Simulation summary

At the DFT (PBE) level, Cr4Os2B (Fd-3m) shows a net spin moment of 0.00 μ_B/atom.
According to vdW-DF, orthorhombic tantalum molybdenum sulfide (TaMo3S8) (Imm2) (ε_[001] = -0.5%, uniaxial) has a mean atomic volume of 20.1 A^3/atom.